{"compound": "ZrTa2GaC2", "space_group": "P63/mmc", "method": "DFT (r2SCAN)", "G [GPa]": 137, "Young's modulus [GPa]": 339}
{"compound": "PbY2HfTa2O12", "space_group": "P2/c", "method": "DFT (r2SCAN)", "G [GPa]": 57, "Young's modulus [GPa]": 147}
{"compound": "RbBeNbO4", "space_group": "P31c", "method": "DFT (r2SCAN)", "G [GPa]": 31, "Young's modulus [GPa]": 74}
{"compound": "CrB-type ZrSi", "method": "DFT (PBEsol)", "G [GPa]": 99, "Young's modulus [GPa]": 245}
{"compound": "ordered IrGa0.5Al0.5", "space_group": "P4/mmm", "method": "DFT (PBEsol)", "G [GPa]": 84, "Young's modulus [GPa]": 227}
{"compound": "Mg2ZnSeS2", "space_group": "Cmc21", "method": "DFT (r2SCAN)", "G [GPa]": 23, "Young's modulus [GPa]": 61}
{"compound": "Ta2Si", "space_group": "P6222", "method": "DFT (r2SCAN)", "G [GPa]": 131, "Young's modulus [GPa]": 329}
{"compound": "Hf2SiB", "space_group": "I41md", "method": "DFT (r2SCAN)", "G [GPa]": 135, "Young's modulus [GPa]": 326}
{"compound": "Ti5WOsB6", "space_group": "C2/m", "method": "DFT (r2SCAN)", "G [GPa]": 182, "Young's modulus [GPa]": 442}
{"compound": "HfTa3Ni3Al5", "space_group": "Cm", "method": "DFT (r2SCAN)", "G [GPa]": 116, "Young's modulus [GPa]": 287}
{"compound": "LuScO3", "space_group": "R3c", "method": "DFT (r2SCAN)", "G [GPa]": 82, "Young's modulus [GPa]": 212}
{"compound": "PaNi2OsBe2", "space_group": "Cmmm", "method": "DFT (r2SCAN)", "G [GPa]": 89, "Young's modulus [GPa]": 231}